DFT results

cubic Zn₂SeO₃ (space group No. 224)
functional: MACE-MPA-0 (machine-learned potential)
remark: doubtful: the cell and its end members may not have kept one structure
energy of mixing from ZnO2 and ZnSe2 in the Fm-3m structure: 150.9 meV/atom